When hexagonal CdS(10-10) on Cs2S3(110) is calculated with r2SCAN+rVV10 with HSE06 band edges, the valence offset (film less substrate) is -0.842 eV and the conduction offset (film less substrate) is -1.07 eV.
When C2/c SrGeO3(10-1) on Pmn21 Ag3PS4(010) is calculated with r2SCAN+rVV10 with HSE06 band edges, the valence offset (film less substrate) is -2.21 eV and the conduction offset (film less substrate) is 0.762 eV.
When XeF4(10-2) on orthorhombic BaTiO3(010) is calculated with r2SCAN+rVV10 with HSE06 band edges, the valence offset (film less substrate) is -0.777 eV and the conduction offset (film less substrate) is 0.355 eV.
We ran r2SCAN+rVV10 with HSE06 band edges on TlInS2(0001) on Ca3AsN(110) and found that its valence offset (film less substrate) is -0.908 eV and its conduction offset (film less substrate) is -1.75 eV.
When BaZnOS(110) on AgInSe2(101) is calculated with r2SCAN+rVV10 with HSE06 band edges, the valence offset (film less substrate) is -0.250 eV and the conduction offset (film less substrate) is 2.25 eV.
When KDyS2(0001) on Si(110), fit 2 is calculated with r2SCAN+rVV10 with HSE06 band edges (remark: 4f levels left out), the valence offset (film less substrate) is 0.136 eV and the conduction offset (film less substrate) is 2.18 eV.
When VFeSb(110) on PbI2(0001) [4H polytype] is calculated with r2SCAN+rVV10 with HSE06 band edges, the valence offset (film less substrate) is 1.46 eV and the conduction offset (film less substrate) is 0.706 eV.
We ran r2SCAN+rVV10 with HSE06 band edges on Sr2TiO4(110) on Ba2BiSbO6(10-14), fit 2 and found that its valence offset (film less substrate) is -1.26 eV and its conduction offset (film less substrate) is -0.432 eV.
We ran r2SCAN+rVV10 with HSE06 band edges on rhombohedral BaTiO3(11-20) on BaSnO3(110), fit 4 and found that its valence offset (film less substrate) is 0.451 eV and its conduction offset (film less substrate) is 1.53 eV.
When BaCu4S3(011) on Ge(110) is calculated with r2SCAN+rVV10 with HSE06 band edges, the valence offset (film less substrate) is -1.05 eV and the conduction offset (film less substrate) is -0.854 eV.
When F-43m TiNiSn(110) on Fd-3m ZnGa2O4(110) is calculated with r2SCAN+rVV10 with HSE06 band edges, the valence offset (film less substrate) is 2.89 eV and the conduction offset (film less substrate) is -0.930 eV.
We ran r2SCAN+rVV10 with HSE06 band edges on Fd-3m Si(111) on P-3m1 La2O3(0001), fit 2 and found that its valence offset (film less substrate) is 2.29 eV and its conduction offset (film less substrate) is -1.87 eV. Experiment gives the interface of Si with La2O3 a valence band offset of 3 eV (in size, film, XPS) and a conduction band offset of 2.3 eV (in size, film, XPS).
We ran r2SCAN+rVV10 with HSE06 band edges on hexagonal GaN(11-20) on MnTiO3(01-12) and found that its valence offset (film less substrate) is -0.170 eV and its conduction offset (film less substrate) is -0.326 eV.
We ran r2SCAN+rVV10 with HSE06 band edges on P-62m CaAgP(10-10) on P-3m1 CaZn2As2(0001) and found that its valence offset (film less substrate) is 0.668 eV and its conduction offset (film less substrate) is -0.404 eV.
When C2/c MgGeO3(010) on I-42d CuPN2(110) is calculated with r2SCAN+rVV10 with HSE06 band edges, the valence offset (film less substrate) is -2.44 eV and the conduction offset (film less substrate) is -1.14 eV.
When monoclinic HfO2(11-1) on La2SiO5(010) is calculated with r2SCAN+rVV10 with HSE06 band edges, the valence offset (film less substrate) is 0.181 eV and the conduction offset (film less substrate) is -0.396 eV.
We ran r2SCAN+rVV10 with HSE06 band edges on Fm-3m YN(100) on I4/mmm Ca2ZnN2(001), fit 2 and found that its valence offset (film less substrate) is 0.0866 eV and its conduction offset (film less substrate) is -0.447 eV.
We ran r2SCAN+rVV10 with HSE06 band edges on Ho2O2Se(01-11) on hexagonal Si3N4(10-10), fit 2 (remark: 4f levels left out) and found that its valence offset (film less substrate) is 1.02 eV and its conduction offset (film less substrate) is -1.81 eV.
When SrO(100) on tetragonal ZrO2(001), fit 2 is calculated with r2SCAN+rVV10 with HSE06 band edges, the valence offset (film less substrate) is 2.40 eV and the conduction offset (film less substrate) is 1.48 eV.
We ran r2SCAN+rVV10 with HSE06 band edges on ScNiBi(100) on ScN(100) and found that its valence offset (film less substrate) is 0.847 eV and its conduction offset (film less substrate) is 0.128 eV.
We ran r2SCAN+rVV10 with HSE06 band edges on Bi2Al4O9(010) on Bi2GeTe4(0001) and found that its valence offset (film less substrate) is -1.23 eV and its conduction offset (film less substrate) is 2.28 eV.
When ScAl3N4(010) [wurtzite (11-20)] on CuGaS2(101) is calculated with r2SCAN+rVV10 with HSE06 band edges, the valence offset (film less substrate) is -1.48 eV and the conduction offset (film less substrate) is 1.38 eV.
We ran r2SCAN+rVV10 with HSE06 band edges on GdTaO4(010) on KCl(110) (remark: 4f levels left out) and found that its valence offset (film less substrate) is -0.0434 eV and its conduction offset (film less substrate) is -1.03 eV.
We ran r2SCAN+rVV10 with HSE06 band edges on Dy2O2Te(101) on MoSe2(0001) (remark: 4f levels left out) and found that its valence offset (film less substrate) is 0.774 eV and its conduction offset (film less substrate) is 1.04 eV.
When CsAgO(100) on InP(110) is calculated with r2SCAN+rVV10 with HSE06 band edges, the valence offset (film less substrate) is -0.648 eV and the conduction offset (film less substrate) is 0.703 eV.
When SrNb2O6(010) on Cu2SnS3(010) is calculated with r2SCAN+rVV10 with HSE06 band edges, the valence offset (film less substrate) is -2.37 eV and the conduction offset (film less substrate) is 1.54 eV.
When R-3m LaCuO2(01-12) on Pca21 CoAsS(010) is calculated with r2SCAN+rVV10 with HSE06 band edges, the valence offset (film less substrate) is -0.403 eV and the conduction offset (film less substrate) is 1.63 eV.
We ran r2SCAN+rVV10 with HSE06 band edges on CaSe(100) on Si(110), fit 2 and found that its valence offset (film less substrate) is -1.46 eV and its conduction offset (film less substrate) is 0.270 eV.
When SiGe(110) on K2SiF6(110) is calculated with r2SCAN+rVV10 with HSE06 band edges, the valence offset (film less substrate) is 6.92 eV and the conduction offset (film less substrate) is -2.27 eV.
We ran r2SCAN+rVV10 with HSE06 band edges on BeSe(110) on PbSe(100), fit 3 and found that its valence offset (film less substrate) is -2.00 eV and its conduction offset (film less substrate) is 1.03 eV.
We ran r2SCAN+rVV10 with HSE06 band edges on F-43m CdSe(110) on Fm-3m K2S(110) and found that its valence offset (film less substrate) is 0.496 eV and its conduction offset (film less substrate) is -1.47 eV.
When cubic CdS(111)A on SnSb2Te4(0001) is calculated with r2SCAN+rVV10 with HSE06 band edges, the valence offset (film less substrate) is -0.749 eV and the conduction offset (film less substrate) is 1.14 eV.